Computed values

Q: What does rVV10 give for WZrS2Te2 (P3m1) (at 6 GPa)?
A: The density of states within about 0.2 eV of the Fermi level is 0.536 states/eV per atom.